According to PBEsol ΔSCF on r2SCAN+rVV10 geometries, a Cl atom (bonded to Hf of the surface) of reacted SiMe3Cl (split into C3H9Si (on O) and Cl (on Hf)) on bare a-HfO2 (at a coverage of 0.84/nm²) (remark: its lab check passed, but had no case like this; one small patch, and a learned potential made the glass; other products may be lower) has a Cl 2p3/2 core ionization energy (relative to the vacuum level of the surface with no adsorbate, calibrated using one experimental peak) of 203.62 eV. According to r2SCAN with half a core hole, the O atom (of those within 4 Å) whose 1s level changes most at an O vacancy (charge 0) in amorphous In-Ga-Zn oxide (In:Ga:Zn = 1:1:4) (remark: such values missed their lab check; a learned potential made the glass; some sites may ionize in a larger cell; some sites include a lasting rearrangement of the glass) has a center of gravity of the O K-edge absorption between 528 and 548 eV, averaged over the 5 sites with 1 Ga and 3 Zn nearest neighbors (1 eV broadening, calibrated against the experimental ZnO peak) of 538.84 eV, a center of gravity of the O K-edge absorption between 528 and 548 eV, averaged over the 3 sites with 2 In and 2 Zn nearest neighbors (1 eV broadening, calibrated against the experimental ZnO peak) of 538.58 eV, a centroid of the O K-edge X-ray absorption spectrum between 528 and 548 eV, broadened by 1 eV, aligned to the experimental peak of ZnO and averaged over the 3 sites where O is coordinated by 1 In, 1 Ga and 2 Zn of 538.82 eV, an E_centroid (O K-edge XAS, 528–548 eV, 1 eV broadening, calibrated to expt. ZnO peak, avg. of the 5 sites bonded to 4 Zn) of 538.66 eV, an O K-edge onset shift relative to the same atom without the defect, averaged over 25 sites of -0.33 eV and a lowest value over 25 sites of the oxygen K-edge X-ray absorption onset shift, referenced to the same atom without the defect of -0.96 eV.